Calculated properties

compound & symmetry & case & method & result \\
\hline
ZrRh & Cmmm & - & GGA-PBEsol & lattice constant a 6.476 Å; lattice constant b 6.859 Å; lattice constant c 3.102 Å; density 9.358 g/cm³; mean distance to the nearest neighbour 2.771 Å; mean distance from Rh to its 13 nearest neighbours 2.957 Å \\
MgCo2Zn3Si2 & P3m1 & - & r2SCAN meta-GGA & lattice constant a 3.898 Å; lattice constant c 8.185 Å; density 6.082 g/cm³; mean distance to the nearest neighbour 2.416 Å; mean distance from Si to its 3 nearest neighbours 2.251 Å \\
SnHgSe2 & - & sheet & r²SCAN+D3(BJ) & lattice constant a 4.212 Å; mean distance to the nearest neighbour 2.674 Å; height between the outermost atoms 5.065 Å \\
NiPdSi & P4/nmm & - & r2SCAN meta-GGA & lattice constant a 3.534 Å; lattice constant c 6.046 Å; density 8.496 g/cm³; mean distance to the nearest neighbour 2.321 Å; mean distance from Pd to its 13 nearest neighbours 2.774 Å \\
CoPdPt6Ge4 & Pm, No. 6 & - & GGA-PBEsol & lattice constant a 5.839 Å; lattice constant b 3.953 Å; lattice constant c 7.657 Å; density 15.28 g/cm³; mean distance to the nearest neighbour 2.461 Å; β of the conventional cell 90.71 ° \\
Zr4CoPt & I422, No. 97 & - & r2SCAN meta-GGA & lattice constant a 6.519 Å; lattice constant c 5.458 Å; density 8.863 g/cm³; mean distance to the nearest neighbour 2.770 Å; mean distance from Pt to its 10 nearest neighbours 2.779 Å \\
ordered CaGa2Sn0.5Ge0.5 & Cmmm, No. 65 & - & r2SCAN meta-GGA & lattice constant a 8.686 Å; lattice constant b 8.805 Å; lattice constant c 4.421 Å; density 5.406 g/cm³; mean distance to the nearest neighbour 3.054 Å; mean distance from Ga to its 12 nearest neighbours 3.104 Å \\
CrIrNi & P21/m & - & r2SCAN meta-GGA & lattice constant a 4.456 Å; lattice constant b 4.170 Å; lattice constant c 4.470 Å; density 13.96 g/cm³; mean distance to the nearest neighbour 2.501 Å; β of the conventional cell 119.8 ° \\